Calculated properties

DFT-r2SCAN run on Ag2SnCdCl6 [R3] finished: formation energy from the elements = -1.0 eV/atom
DFT-PBEsol run on Mg6Pd2Al [P-3m1] finished: formation energy from the elements = -0.3 eV/atom
PET-OMAD-S (machine-learned potential) run on MgAu2Al [Cm] finished: formation energy from the elements = -0.5 eV/atom
DFT-r2SCAN run on ZrMoGe4 [Cmmm] finished: formation energy from the elements = -0.2 eV/atom
DFT-r2SCAN run on SrCuAsF [P4/nmm] finished: formation energy from the elements = -2.0 eV/atom
optB86b-vdW run on YMo2B6 [P6/mmm] finished: formation energy from the elements = -0.5 eV/atom
r2SCAN+D3(BJ) run on Cs2Na3LiBiAs [Pm] finished: formation energy from the elements = -0.5 eV/atom
DFT-HSE06 run on Mg4AuIn [I422] finished: formation energy from the elements = -0.2 eV/atom
DFT-PBEsol run on Li7O2I3 [I4/mmm] finished: formation energy from the elements = -1.6 eV/atom
DFT-r2SCAN run on LiSnSb [P3m1] (remark: doubtful: it includes the strain energy of another functional's geometry) finished: formation energy from the elements = -0.2 eV/atom
rSCAN run on AsVO4 [I41/amd] (remark: doubtful: it includes the strain energy of another functional's geometry) finished: formation energy from the elements = -1.7 eV/atom
DFT-PBEsol run on Ag5In [P-6m2] finished: formation energy from the elements = 0.0 eV/atom